Calculated properties

compound & symmetry & theory & result \\
\hline
Ba2NiSb2 & C2/m & r2SCAN+rVV10 & mean atoms-in-molecules (AIM) basin volume for Ba 29.4 Å3; mean atoms-in-molecules (AIM) basin volume for Ni 20.9 Å3; mean atoms-in-molecules (AIM) basin volume for Sb 40.6 Å3 \\
Ba2TiTe4 & P2_1/m & r2SCAN+rVV10 & mean atoms-in-molecules (AIM) basin volume for Ba 29.4 Å3; mean atoms-in-molecules (AIM) basin volume for Ti 12.3 Å3; mean atoms-in-molecules (AIM) basin volume for Te 48.1 Å3 \\
CsRbZnSn & P21/m & r²SCAN & mean atoms-in-molecules (AIM) basin volume for Cs 44.2 Å3; mean atoms-in-molecules (AIM) basin volume for Rb 33.5 Å3; mean atoms-in-molecules (AIM) basin volume for Zn 31.3 Å3; mean atoms-in-molecules (AIM) basin volume for Sn 57.4 Å3 \\
SrRuZn2Ga & P4/mmm & r²SCAN & mean atoms-in-molecules (AIM) basin volume for Sr 20.6 Å3; mean atoms-in-molecules (AIM) basin volume for Ru 23.0 Å3; mean atoms-in-molecules (AIM) basin volume for Zn 21.6 Å3; mean atoms-in-molecules (AIM) basin volume for Ga 23.2 Å3 \\